Calculated properties

DFT-r2SCAN run on Ta2Si (I4/mcm), free-standing 0.84 nm diameter [110] nanowire, 30 atoms per repeat, as Ta20Si10 (remark: partly reconstructed from the ideal cut; magnetic here, unlike the bulk, perhaps spuriously) finished: mean change in bond length on relaxing from the ideal cut = -1.3 %, largest distance between nuclei across the wire = 7.4 Å
DFT-r2SCAN run on Pt2Si (I4/mmm), free-standing 0.77 nm diameter [001] nanowire, 18 atoms per repeat, as Pt12Si6 (remark: magnetic here, unlike the bulk, perhaps spuriously) finished: mean change in bond length on relaxing from the ideal cut = -1.9 %, largest distance between nuclei across the wire = 6.7 Å
DFT-r2SCAN run on trigonal Cu₂Al₃ (No. 164), freestanding [101̄0]-oriented nanowire, 0.99 nm in diameter,, wire stoichiometry Al₂₂Cu₁₆, 38 atoms in the 1D unit cell (remark: magnetic here, unlike the bulk, perhaps spuriously) finished: mean change in bond length on relaxing from the ideal cut = -0.8 %, largest distance between nuclei across the wire = 9.4 Å
DFT-r2SCAN run on trigonal Ta₂N (ditantalum nitride) (No. 164), freestanding [101̄0]-oriented nanowire, 0.82 nm in diameter,, wire stoichiometry Ta₁₄N₇, 21 atoms in the 1D unit cell (remark: magnetic here, unlike the bulk, perhaps spuriously) finished: mean change in bond length on relaxing from the ideal cut = -3.4 %, largest distance between nuclei across the wire = 7.4 Å
DFT-r2SCAN run on cubic ScAl (No. 221), freestanding [111]-oriented nanowire, 0.77 nm in diameter,, wire stoichiometry Al₇Sc₇, 14 atoms in the 1D unit cell (remark: partly reconstructed from the ideal cut; magnetic here, unlike the bulk, perhaps spuriously) finished: mean change in bond length on relaxing from the ideal cut = -0.6 %, largest distance between nuclei across the wire = 5.5 Å